Calculated properties

Compound & Symmetry & System & Functional & Defect formation energy [eV] \\
\hline
orthorhombic As$_5$Ga$_6$Sb & Pmm2 & neutral Va$_\text{As}$ center (site 2 of 3), 24-site supercell, all Δμ = 0 relative to the elemental phases & r2SCAN meta-GGA & 3.44 \\